Calculated properties

vacancy-compensated Ca-doped Pca2₁ HfO2, Ca on 6.25% of cation sites and vacancies on 3.12% of O sites, (111) layer biaxially strained by -2%, one Hf30Ca2O62 quasirandom cell, no configurational averaging by r2SCAN+rVV10 → density 10.191 g cm⁻³, effective phonon frequency of the polar modes 316 cm-1
ZrCuSi2 in P4/nmm, geometry optimized at the r²SCAN level by HSE06 + Boltzmann transport with a constant mean free path (remark: not checked against measurements) → transverse orbital magnetoresistance Δρ/ρ at Bλ = 100 T nm (averaged over three axes) 2.1 %, transverse orbital magnetoresistance Δρ/ρ at Bλ = 1000 T nm (averaged over three axes) 49 %, longitudinal orbital magnetoresistance Δρ/ρ at Bℓ = 100 T nm, averaged over three axes 1.1 %, longitudinal orbital magnetoresistance Δρ/ρ at Bℓ = 1000 T nm, averaged over three axes 17 %